Computed values

* a free-standing (001) film of 6 cation layers cut from monoclinic (P21/c) ZrO2, with 2 HF taken up on each face per 27 Å² cell: r²SCAN+rVV10 (remark: not checked against measurements) surface stress component parallel to the 5.13 Å lattice vector (positive = tensile) 0.25 N/m, surface stress in the in-plane direction orthogonal to the 5.13 Å edge of the surface cell (positive values tensile) -1.51 N/m, abs. shear surface stress (along the 5.13 Å cell axis) 1.01 N/m